Computed values

bare a-InGaZnO4, surface In atom (bonded to 4 O, and to Cl of the adsorbate; 1.1 Å below the adsorbate-free surface's top heavy atom) beside intact adsorbed ZnCl2, coverage 0.86 × 10¹⁴ cm⁻²
functional: r²SCAN ΔSCF on r²SCAN+rVV10 geometries
remark: its lab check passed, but had no case like this; one small patch, and a learned potential made the glass
XPS chemical shift of In 3d5/2 from the substrate component: 0.15 eV
initial-state contribution to the In 3d5/2 core-level shift relative to the substrate peak: 0.05 eV
In 3d5/2 core-level shift from the substrate line (final-state part only): 0.10 eV

bare (111) surface of cubic bixbyite In2O3, surface In atom (bonded to 5 O; 0.9 Å below the surface's top heavy atom; one of 12 alike)
functional: r²SCAN ΔSCF on r²SCAN+rVV10 geometries
XPS chemical shift of In 3d5/2 from the substrate component: 0.19 eV
initial-state contribution to the In 3d5/2 core-level shift relative to the substrate peak: 0.08 eV
In 3d5/2 core-level shift from the substrate line (final-state part only): 0.11 eV

bare InP(110), surface In atom (bonded to 3 P, and to O of the adsorbate; 0.5 Å below the adsorbate-free surface's top heavy atom) beside intact adsorbed acetylacetone (enol), coverage 0.68 per nm²
functional: HSE06 ΔSCF on r²SCAN+rVV10 geometries
remark: its lab check passed, but had no case like this
XPS chemical shift of In 3d5/2 from the substrate component: 0.17 eV

adsorbate-free β-Si3N4(0001), In atom (bonded to 2 C, and to N of the surface) of intact adsorbed InMe3, coverage 0.67 × 10¹⁴ cm⁻²
functional: PBEsol ΔSCF on r²SCAN+rVV10 geometries
remark: not checked against measurements; the surface is metastable, as it has a lower form; partly dissociated, with a bond stretched by over 18%; at best metastable, as a reacted form is lower
BE(In 3d5/2) − BE(In 3d5/2, In bonded to 3 C in gaseous InMe3): 0.32 eV